Calculated properties

[HSE06 hybrid DFT] Cu₂O₆SiSn (Pmm2), +0.75% shear deformation between [100] and [010] (remark: not the ground state): lowest q = 0 optical phonon frequency ν_opt (minus sign if imaginary) = 22.60 cm^-1
[r2SCAN meta-GGA] CdFr₂H₄ (I4/mmm), +3.6% shear deformation between [001] and [110] (remark: doubtful: two programs disagree under PBEsol): lowest q = 0 optical phonon frequency ν_opt (minus sign if imaginary) = -139.3 cm^-1
[DFT (PBEsol)] CoLaP (I4₁md), -0.8% (001) biaxial strain: lowest q = 0 optical phonon frequency ν_opt (minus sign if imaginary) = 84.60 cm^-1
[DFT (PBEsol)] BaCaO₄Sr₂ (Cmmm), under biaxial strain of -2.4% in the (001) plane, other dimensions fixed: lowest q = 0 optical phonon frequency ν_opt (minus sign if imaginary) = 86.63 cm^-1, ε_∞ (isotropic average) = 4.085, mean long-wavelength refractive index = 2.021
[DFT (PBEsol)] Al₂BaGaSi (I4mm): lowest q = 0 optical phonon frequency ν_opt (minus sign if imaginary) = 104.6 cm^-1
[HSE06+D3(BJ)] In2S2BrI (Pmm2): lowest q = 0 optical phonon frequency ν_opt (minus sign if imaginary) = 50.79 cm^-1
[r2SCAN meta-GGA] Mg2CdZn2Se5 (I-4m2): lowest q = 0 optical phonon frequency ν_opt (minus sign if imaginary) = 41.58 cm^-1, average lattice thermal conductivity at room temperature = 7.572 W/mK, κ_L (⊥ c, 300 K) = 8.961 W/mK, κ_l,avg (300 K, no isotope scattering) = 7.892 W/mK
[PBEsol+D3(BJ)] CaLi₂Se₂ (P3̄m1): lowest q = 0 optical phonon frequency ν_opt (minus sign if imaginary) = 109.4 cm^-1
[HSE06 hybrid DFT] RbCN (Pmmn): lowest q = 0 optical phonon frequency ν_opt (minus sign if imaginary) = 40.38 cm^-1
[DFT (PBEsol)] CsNO2 (Imm2): lowest q = 0 optical phonon frequency ν_opt (minus sign if imaginary) = 41.64 cm^-1, ε_∞ (isotropic average) = 2.176, mean long-wavelength refractive index = 1.475
[r2SCAN meta-GGA] AlBInSb₃ (Pmn2₁): lowest q = 0 optical phonon frequency ν_opt (minus sign if imaginary) = 36.52 cm^-1
[SG4] BaCa (Cmmm): lowest q = 0 optical phonon frequency ν_opt (minus sign if imaginary) = 53.11 cm^-1